First-principles data

When aqueous [Ba(C2O4)(H2O)8] (tricapped trigonal prismatic, singlet, ligand bound by 1 carboxyl O; ligand, in any protonation state: oxalate) is calculated with ωB97M-V/SMD//B3LYP-D4 with no outer waters, the q_IAO(ox) is -1.76 e and the IAO partial charge of the most positively charged hydrogen atom is 0.423 e.
We ran DD-r2SCAN on the Sn-H pair (Sn_Hf–H_i) in monoclinic hafnium dioxide (P2_1/c, No. 14) (spin state with total moment 1 μB for defect charge 0 and 0 μB for defect charge -1, metastable form of the defect at charge -1) (remark: one charge is never the lowest (negative U); such barriers missed their lab check, and real ones can be far lower) and found that its classical electron trapping barrier from configuration-coordinate potential energy curves, defect charge 0 before capture is 0.17 eV and its activation barrier for capture of an electron at charge 0, Marcus model is 0.11 eV.
We ran DFT (r2SCAN) on Al transport along the coincidence interface of Rh(111) with β-Si3N4(0001) (25:3 coincidence cell, rotation angle 30°, Si3N4 strained by 2% and 2%) (remark: this method missed its lab check; an idealized interface) and found that its migration energy of the substitutional aluminum–rhodium vacancy complex along [-101] is 1.89 eV, its migration energy of the substitutional aluminum–rhodium vacancy complex along [1-21] is 1.89 eV, its aluminum interstitial or interstitialcy migration barrier in the [-101] direction is 2.17 eV and its aluminum interstitial or interstitialcy migration barrier in the [1-21] direction is 2.17 eV.
When the reaction Ru(CH2CHCHCH2)(PhEt)* → Ru(PhEt)* + CH2CHCHCH2* on Ru(0001) precovered with 7.5 CO per nm² (1.59 nm² cell, PhEt: ethylbenzene) is calculated with RPBE//rev-vdW-DF2 (remark: an adsorbate's ring lies on the surface, and has nearly left its metal; an adsorbed state may be short-lived; a lower path may have been missed; only an estimate, as no saddle converged; the reactant is unbound in this method, so this means little), the E_TS − E_IS, with the adsorbed reactant as initial state is 0.37 eV.
We ran r2SCAN ΔSCF on r2SCAN+rVV10 geometries on a C atom (in a molecule with no bond to the surface; bonded to 3 H and C; one of 4 alike) of intact adsorbed SiH2(NEt2)2 on NH2/NH-terminated β-Si3N4(0001) with 6.0 NH2 nm⁻² and 6.0 NH nm⁻² (adsorbed at an areal density of 0.67/nm²) (remark: its lab check passed, but had no case like this) and found that its C 1s binding energy (referenced to the vacuum level of the adsorbate-free surface, calibrated to one measured line) is 289.26 eV.
We ran DD-PBE0 on one H₂O impurity, intact or dissociated to a hydroxyl pair, in a-Ga-Zn-O (Ga:Zn = 2:1) (at a site beside a void where it rests at charge 0 as a whole molecule, with O bonded to Zn at 2.05 Å, Fermi level at the conduction band minimum, against water vapour) (remark: a learned potential made the glass; not checked against measurements, and a related check on crystals missed; without dispersion; one site in one model) and found that its E_form, charge state 0 is -0.69 eV.
We ran optB88-vdW//rev-vdW-DF2 on adsorbed Co(CO)4 on CoSi(100) (mixed Co/Si termination, CO precoverage 3.4 nm⁻²) (1.17 nm² surface supercell) (remark: the same calculation in rev-vdW-DF2 missed its lab check on clean surfaces; it may split as it lands) and found that its energy of adsorption (negative = exothermic) is -2.63 eV.
When titanium(IV) oxide (P4_2/mnm, No. 136) (rutile-type, [010] shear of (001) planes, otherwise stress-free) is calculated with DFT (r2SCAN) (remark: past the first instability in r2SCAN), the d(Ti–O) of the most stretched bond at shear strain γ = 24.5% is 2.015 Å, the d(Ti–O) of the most stretched bond at shear strain γ = 28% is 2.038 Å, the d(Ti–O) of the most stretched bond at shear strain γ = 31.5% is 2.085 Å and the d(Ti–O) of the most stretched bond at shear strain γ = 33.2% is 2.130 Å.
We ran r2SCAN+rVV10 on hexafluoroacetylacetone (enol) adsorbed on Si(111), with one Cl on each top Si atom (coverage 0.87 × 10¹⁴ cm⁻², molecular state) (remark: not checked against measurements) and found that its adsorption energy, defined as E(adsorbate/surface) − E(surface) − E(free adsorbate) is -0.43 eV.
We ran DFT (r2SCAN) on vacancy-mediated W diffusion in trinickel silicide (Pm-3m, No. 221) (substitutional on the Ni site, paired with V_Ni) (remark: this method missed its lab check; an upper bound) and found that its activation energy for diffusion with a frozen-in vacancy concentration is 0.76 eV.
We ran rev-vdW-DF2//r2SCAN+rVV10 on the reaction Zn-O-H* + LaCp3 → Zn-O-La(C5H5)2* + CpH (next cycle's ligand exchange; following O-H* + ZnMe2 → O-ZnMe* + CH4 and then O-ZnMe* + H2O → O-Zn(OH)* + CH4; the grafted Zn is bonded to one O and one OH of the surface) on SiO2(101) (α-cristobalite, 4.9 single silanols/nm²) (1.63 nm² surface cell) (remark: r2SCAN+rVV10 missed its lab check on barriers; other bonds change too) and found that its activation energy from the adsorbed state is 0.35 eV, its ΔE_TS (vs. separated reactants) is -1.05 eV, its ΔE‡_rev (adsorbed products → TS) is 0.53 eV and its overall barrier for reaction and desorption, taken as the largest uphill energy difference from any earlier to any later state is 0.70 eV.
When vacancy-mediated Ca diffusion in iridium monosilicide (Pnma, No. 62) (substitutional on the Si site, paired with a Si vacancy, b < a < c setting) is calculated with PBEsol on r2SCAN geometries (remark: the same calculation in r2SCAN missed its lab check; the whole cell distorts, so it may depend on the cell's size; may not be converged with the cell's size; an upper bound), the activation energy for diffusion with a frozen-in vacancy concentration is 0.55 eV.
We ran r2SCAN+rVV10 on the reaction Ge-H* + Ti(NMe2)4 → Ge-Ti(NMe2)3* + HNMe2 (ligand exchange on a hydrogen-ended surface) on H-covered Ge(100)-(2×1) at 1 ML (one H per dimer atom) (surface cell area 1.28 nm²) and found that its r(Ti-Ge), bond formed, in the product geometry is 2.68 Å.
We ran RPBE//rev-vdW-DF2 on the reaction Al(CH3)2Cl* → Al(CH3)Cl* + CH3* on Al-terminated RuAl(100) precovered with 11.2 CO per nm² (1.07 nm² cell) (remark: the layer rearranges into a higher form than its reference, and a lower one may exist; the barrier may be far too high, as the top wasn't joined to the reactant; no saddle, as the path falls straight to the products; the reactant is unbound in this method, so this means little) and found that its forward barrier on the proposed reaction coordinate, measured from the adsorbed reactant is 6.10 eV.
We ran HSE06-D3(BJ)//r2SCAN+rVV10 on the ligand transfer F* + SiH2Cl2 → Cl* + SiH2FCl, which hands Cl to a top Al atom (originally bonded to 3 O and 3 F) on fluorinated alpha-Al2O3(0001), 15.3 F/nm² (surface unit cell of 1.37 nm²) (remark: r2SCAN+rVV10 missed its lab check on barriers; a surface atom is also pulled from its site) and found that its activation energy from the adsorbed state is 3.08 eV, its ΔE_TS (relative to the separated reactants) is 2.71 eV, its barrier for the reverse step, starting from the adsorbed products is 0.96 eV and its effective barrier including desorption, defined as the largest rise from any state to a later state is 3.08 eV.
We ran rev-vdW-DF2 on the reaction SiH3Cl* → SiH3* + Cl* on Si-terminated CoSi2(111) precovered with 6.3 CH2CHCH2 per nm² (1.12 nm² cell) (remark: not checked against measurements; the surface itself rearranges; the layer rearranges into a higher form than its reference, and a lower one may exist; the search may have missed a lower arrangement of the layer) and found that its energy change of the surface reaction, each species adsorbed on its own is 0.51 eV.